Calculated properties

We ran r2SCAN+rVV10 on the reaction O-H* + Ti(NMe2)4 → O-Ti(NMe2)3* + HNMe2 (first ligand exchange) on Si(111), with one OH on each top Si atom (calculated in a cell of 1.15 square nanometers) (remark: this method missed its lab check on barriers; the saddle may be that of another motion) and found that its activation barrier from an intermediate is 0.09 eV, its relative energy of the TS (separated reactants = 0) is -0.84 eV, its reverse barrier height measured from the adsorbed product state is 1.10 eV and its effective barrier with desorption included (largest climb from any state to a later one along the reaction path) is 0.57 eV.

When the reaction O-H* + O-Zr(NMe2)3* → (O)2Zr(NMe2)2* + HNMe2 (later ligand exchange; following O-H* + Zr(NMe2)4 → O-Zr(NMe2)3* + HNMe2; the grafted Zr is bonded to two O and one OH of the surface) on hydroxylated monoclinic HfO2(001), with 7.6 bridging OH per nm² (1.06 nm² cell) is calculated with RPBE//r2SCAN+rVV10 (remark: r2SCAN+rVV10 missed its lab check on barriers), the activation energy is 0.42 eV, the reverse barrier height measured from the adsorbed product state is 1.18 eV and the effective barrier with desorption included (largest climb from any state to a later one along the reaction path) is 0.42 eV.

We ran HSE06-D3(BJ)//r2SCAN+rVV10 on the ligand transfer F* + TiBr4 → Br* + TiFBr3, which hands Br to a top Zr atom (originally bonded to 6 F) on β-ZrF4(100) slab (simulation cell with a 1.54 nm² cross-section parallel to the surface) (remark: r2SCAN+rVV10 missed its lab check on barriers; a higher saddle may lie on the way; the saddle may be that of another motion) and found that its ΔE‡ relative to the adsorbed state is 0.17 eV, its transition-state energy vs. reactants at infinite separation is -0.77 eV and its activation energy of the reverse reaction, measured from the adsorbed products is 0.06 eV.

When the reaction SiH3CH3(g) → SiH2CH3* + H* (dissociative adsorption) at the two atoms of one dimer (bare Ge and bare Ge) on clean 2×1 surface of pseudomorphic Ge0.875Sn0.125(001) with the Ge in-plane lattice parameter (in-plane strain −1.9%) (cell cross-section 2.56 nm² parallel to the surface) is calculated with HSE06-D3(BJ)//r2SCAN+rVV10 (remark: r2SCAN+rVV10 missed its lab check on barriers; a lower path may exist; one random arrangement of the alloy), the transition-state energy relative to the adsorbed state is 0.81 eV, the saddle-point energy relative to the separated reactants is 0.19 eV, the energy barrier of the reverse step is 1.70 eV and the overall kinetic barrier (largest cumulative energy climb between any state and a later one) is 0.81 eV.

We ran r2SCAN+rVV10 on the etch step HF(g) → F (on 1 Ta) + H (on 1 OH) (HF splitting its H-F bond, starting over Ta and O) on amorphous Ta2O5 with 4.7 OH per nm² (1.27 nm² cell) (remark: not checked against measurements; one patch of a glass that a learned potential made; the surface is metastable, as it has a lower form) and found that its intrinsic activation barrier (referenced to the adsorbed reactants) is 0.49 eV, its relative TS energy (separated reactants = 0) is -0.56 eV and its E_a (reverse) is 0.19 eV.

We ran r2SCAN+rVV10 on the reaction AlMe3 → AlMe2* + Me* (dissociative adsorption) on uncovered Co(0001) surface (cell cross-section 0.84 nm² parallel to the surface) (remark: this method missed its lab check on barriers; a barrierless path may exist; other bonds change too) and found that its barrier height with respect to the start of the path is 0.10 eV, its saddle-point energy relative to the separated reactants is -1.45 eV and its energy barrier of the reverse step is 0.94 eV.

We ran rev-vdW-DF2//r2SCAN+rVV10 on the reaction N-Si(SiCl3)(NH2)2* + NH3 → N-Si(NH2)3* + SiHCl3 (co-reactant's ligand exchange; following N-H* + Si2Cl6 → N-Si(SiCl3)Cl2* + HCl and then N-Si(SiCl3)Cl2* + NH3 → N-Si(SiCl3)Cl(NH2)* + HCl and then N-Si(SiCl3)Cl(NH2)* + NH3 → N-Si(SiCl3)(NH2)2* + HCl; the grafted Si is bonded to one NH of the surface; SiCl3 = trichlorosilyl) on β-Si3N4(0001) surface with 6.0 NH2/nm² and 6.0 NH/nm² (calculated in a cell of 1.50 square nanometers) (remark: r2SCAN+rVV10 missed its lab check on barriers) and found that its transition-state energy above the adsorbed reactants is 0.58 eV, its relative energy of the TS (separated reactants = 0) is 0.17 eV, its reverse barrier height measured from the adsorbed product state is 0.99 eV and its effective barrier with desorption included (largest climb from any state to a later one along the reaction path) is 0.60 eV.

When the reaction N-H* + SiH2(NEt2)2 → N-SiH2(NEt2)* + HNEt2 (first ligand exchange) on AlN(10-10), with one NH2 on each top Al and one H on each top N (0.93 nm² cell) is calculated with rev-vdW-DF2//r2SCAN+rVV10 (remark: r2SCAN+rVV10 missed its lab check on barriers; a higher saddle may lie on the way; crowded by its periodic images), the transition-state energy above the adsorbed reactants is 0.85 eV, the relative energy of the TS (separated reactants = 0) is 0.17 eV, the reverse barrier height measured from the adsorbed product state is 0.85 eV and the effective barrier with desorption included (largest climb from any state to a later one along the reaction path) is 0.85 eV.